Calculated properties

compound & case & functional & remark & C_Q (e²qQ/h) of ²H [MHz] & asymmetry parameter of the nuclear quadrupole interaction \\
\hline
amorphous GaZnO_x (Ga/Zn = 1/2) & H atom (of a hydroxyl; nearest O at 0.974 and 1.98 Å; its O has Ga at 1.92 Å (which has 4 O), Zn at 2.12 Å (4 O), Zn at 2.34 Å (5 O)) at interstitial H (charge -1; as a hydroxyl; nearest metals Zn at 2.5 Å, Ga at 2.5 Å, Zn at 2.6 Å, Zn at 2.7 Å and Zn at 3.0 Å) & LAK on r2SCAN geometries & such values missed their lab check, which had only other elements; a learned potential made the glass; metals trap two of the electrons, and in HSE06 such forms are almost never as stable as charge +1; includes a lasting rearrangement of the glass & 0.267 & 0.05 \\
amorphous GaZnO_x (Ga/Zn = 2/1) & H atom (neighbours Ga at 1.60 Å (which has 3 O); nearest O at 2.49 and 2.57 Å) at an O vacancy holding one H (charge +1; as H on metal; the missing O was bonded to 2 Ga and 2 Zn; nearest metals Ga at 1.7 Å, Ga at 2.2 Å, Zn at 2.5 Å, Zn at 2.5 Å and Zn at 2.9 Å) & r2SCAN & such values missed their lab check, which had only other elements; a learned potential made the glass & 0.063 & 0.13 \\
amorphous indium gallium zinc oxide with an atomic ratio of In:Ga:Zn = 3:2:1 & H atom (of a hydroxyl; nearest O at 0.992 and 1.71 Å; its O has In at 2.17 Å (which has 6 O), In at 2.19 Å (6 O), In at 2.34 Å (5 O)) at interstitial H (charge -1; as a hydroxyl; nearest metals In at 2.5 Å, In at 2.6 Å, Ga at 2.6 Å, In at 2.6 Å and In at 2.8 Å) & LAK on r2SCAN geometries & such values missed their lab check, which had only other elements; a learned potential made the glass; it may ionize in a larger cell; metals trap two of the electrons, and in HSE06 such forms are almost never as stable as charge +1 & 0.205 & 0.06 \\
amorphous In-Ga-Zn oxide (In:Ga:Zn = 1:4:1) & H atom (neighbours Ga at 1.59 Å (which has 3 O), Ga at 1.93 Å (5 O); nearest O at 2.46 and 2.58 Å) at an O vacancy holding one H (charge -1; as H on metal; the missing O was bonded to 1 In and 3 Ga; nearest metals Ga at 1.8 Å, Ga at 2.0 Å, In at 2.5 Å, Ga at 2.5 Å and Ga at 3.1 Å) & HSE06 on r2SCAN geometries & such values missed their lab check, which had only other elements; a learned potential made the glass; metals trap two of the electrons, and in HSE06 such forms are almost never as stable as charge +1 & 0.088 & 0.12 \\
amorphous In-Ga oxide (In:Ga = 1:5) & H atom (of a hydroxyl; nearest O at 0.987 and 1.87 Å; its O has Ga at 2.03 Å (which has 3 O), Ga at 2.05 Å (5 O), Ga at 2.18 Å (5 O)) at interstitial H (charge -1; as a hydroxyl; nearest metals Ga at 2.5 Å, Ga at 2.5 Å, Ga at 2.6 Å, Ga at 2.6 Å and Ga at 3.0 Å) & r2SCAN & such values missed their lab check, which had only other elements; a learned potential made the glass; metals trap two of the electrons, and in HSE06 such forms are almost never as stable as charge +1 & 0.229 & 0.02 \\
amorphous InZnO_x (In/Zn = 1/2) & H atom (of a hydroxyl; nearest O at 0.976 and 1.90 Å; its O has Zn at 1.97 Å (which has 4 O), Zn at 2.19 Å (5 O)) at interstitial H (charge -1; as a hydroxyl; nearest metals Zn at 2.4 Å, Zn at 2.5 Å, Zn at 2.5 Å, Zn at 2.5 Å and In at 3.1 Å) & r2SCAN & such values missed their lab check, which had only other elements; a learned potential made the glass; it may ionize in a larger cell; metals trap two of the electrons, and in HSE06 such forms are almost never as stable as charge +1; includes a lasting rearrangement of the glass & 0.260 & 0.07 \\
amorphous indium gallium zinc oxide with an atomic ratio of In:Ga:Zn = 1:2:1 & H atom (neighbours Ga at 1.54 Å (which has 3 O); nearest O at 2.73 and 2.85 Å) at interstitial H (charge -1; as H on metal; nearest metals Ga at 1.5 Å, Ga at 2.6 Å, Ga at 2.8 Å, Ga at 3.4 Å and Zn at 3.4 Å) & HSE06 on r2SCAN geometries & such values missed their lab check, which had only other elements; a learned potential made the glass; usually not the lowest form at this charge; includes a lasting rearrangement of the glass & 0.083 & 0.03 \\
non-crystalline InGaZnO$_4$ formed by cooling at 270 kelvin per picosecond & H atom (neighbours Zn at 1.55 Å (which has 2 O), Zn at 1.88 Å (4 O); nearest O at 2.43 and 2.64 Å) at an O vacancy with one H 2.1 Å away (charge -1; as H on metal; the missing O was bonded to 1 Ga and 3 Zn; the metals nearest to the vacant site are Ga at 1.7 Å, Zn at 1.8 Å, Zn at 2.0 Å, Zn at 2.6 Å and Zn at 2.7 Å) & LAK on r2SCAN geometries & such values missed their lab check, which had only other elements; a learned potential made the glass; it may ionize in a larger cell; metals trap two of the electrons, and in HSE06 such forms are almost never as stable as charge +1; includes a lasting rearrangement of the glass & 0.095 & 0.03 \\
amorphous InZnO_x (In/Zn = 1/3) & H atom (neighbours In at 1.73 Å (which has 3 O); nearest O at 2.89 and 2.91 Å) at an O vacancy holding one H (charge -1; as H on metal; the missing O was bonded to 3 In and 1 Zn; nearest metals Zn at 1.8 Å, In at 1.9 Å, Zn at 2.0 Å, In at 2.8 Å and In at 3.7 Å) & HSE06 on r2SCAN geometries & such values missed their lab check, which had only other elements; a learned potential made the glass; it may ionize in a larger cell; metals trap two of the electrons, and in HSE06 such forms are almost never as stable as charge +1; includes a lasting rearrangement of the glass & 0.062 & 0.10 \\
amorphous InZnO_x (In/Zn = 2/1) & H atom (neighbours Zn at 1.67 Å (which has 3 O), In at 2.07 Å (5 O); nearest O at 2.67 and 2.75 Å) at interstitial H (charge -1; as H on metal; nearest metals Zn at 1.7 Å, In at 2.1 Å, In at 3.0 Å, Zn at 3.3 Å and In at 3.9 Å) & HSE06 on r2SCAN geometries & such values missed their lab check, which had only other elements; a learned potential made the glass; usually not the lowest form at this charge & 0.042 & 0.75 \\
amorphous indium gallium zinc oxide with an atomic ratio of In:Ga:Zn = 2:1:3 & H atom (of a hydroxyl; nearest O at 0.987 and 1.84 Å; its O has Ga at 2.02 Å (which has 6 O), Zn at 2.08 Å (4 O)) at interstitial H (charge +1; as a hydroxyl; nearest metals Zn at 2.3 Å, Ga at 2.5 Å, Ga at 2.6 Å, In at 2.6 Å and In at 2.9 Å) & LAK on r2SCAN geometries & such values missed their lab check, which had only other elements; a learned potential made the glass & 0.224 & 0.03 \\
amorphous InZnO_x (In/Zn = 1/1) & H atom (neighbours Zn at 1.74 Å (which has 4 O), Zn at 1.78 Å (3 O); nearest O at 2.52 and 2.89 Å) at an O vacancy with one H 2.3 Å away (charge -1; as H on metal; the missing O was bonded to 1 In and 3 Zn; the metals nearest to the vacant site are In at 1.9 Å, Zn at 2.0 Å, Zn at 2.2 Å, Zn at 2.2 Å and In at 3.0 Å) & HSE06 on r2SCAN geometries & such values missed their lab check, which had only other elements; a learned potential made the glass; it may ionize in a larger cell; metals trap two of the electrons, and in HSE06 such forms are almost never as stable as charge +1; the sign means little, as η is near 1 & -0.034 & 0.91 \\